Computed values

Task: estimate the WC result for CrInF6 (#148).
Answer: formation energy -2.54 eV/atom

Q: What does SevenNet-0 (machine-learned potential) give for TiPtNiMg (F-43m)?
A: The G_VRH is 28.60 GPa, the VRH Young's modulus is 80.62 GPa, the νH is 0.410, the aggregate compressional wave velocity VP is 4.519 km s⁻¹, the transverse sound velocity vt of the polycrystalline aggregate is 1.768 km s⁻¹ and the Debye characteristic temperature from elastic data is 243.1 K.

Q: What does MACE-MPA-0 (machine-learned potential) give for Sn3As2Se6 (#162)?
A: The atomic volume is 27.5 A^3/atom.

Q: What does r²SCAN give for scheelite-type scandium vanadate (#88) ((001)-plane biaxial strain: -0.5%)?
A: The E_strained − E_unstrained is 0.703 meV atom⁻¹ and the mean in-plane normal stress in the tension-positive convention is -1.791 GPa.

Task: estimate the LDA result for C34H22S4 (C2/m) (at 1 GPa).
Answer: theoretical band gap 0.78 eV

Task: estimate the HSE06+D3 result for COTe (R3m) (-1% uniaxial strain along [11-20]) (remark: doubtful: the differences between the cells may be largely numerical noise or rounding).
Answer: wavenumber of the lowest-lying optical phonon at the Brillouin zone centre (negative if imaginary) 68.31 cm⁻¹

Task: estimate the SevenNet-0 (machine-learned potential) result for Ba6SnO8 (#225) (remark: without LO-TO splitting).
Answer: ω_max(Γ) 441 cm⁻¹

Q: What does LDA give for Ag3SO4F (#215) (-3.6% biaxial (001) strain at constant perpendicular cell length)?
A: The harmonic mean of the directional hole effective masses is 1.211 m0, the E_strained − E_unstrained is 23.58 meV atom⁻¹ and the mean in-plane normal stress in the tension-positive convention is -9.046 GPa.